Simulation summary

Calculations on MoW3Cr2Pd2N2 (space group Fmmm) with DFT (r2SCAN) yield an average distance d_avg from W to the 2 nearest atoms of 2.037 Å.